Simulation summary

With DFT (PBEsol), we obtain for a monoclinic Sn2BiSbTe5(010) slab in Cm, monoclinic (9.3 Å film) an E_surf of 0.28 J/m2.

Calculations on orthorhombic Mg4La2PtCu in Amm2, orthorhombic with HSE06 hybrid DFT (remark: doubtful: it includes the strain energy of another functional's geometry) yield a formation enthalpy of -0.50 eV per atom.

With optPBE-vdW, we obtain for a (001) film of CaRuO3 (about 8 Å thick, with Se for the outermost O) an electron work function of 4.79 eV.

With mBEEF, we obtain for Sn2TiSe6 in P-31m (remark: doubtful: it includes the strain energy of another functional's geometry) a formation enthalpy of -0.50 eV per atom.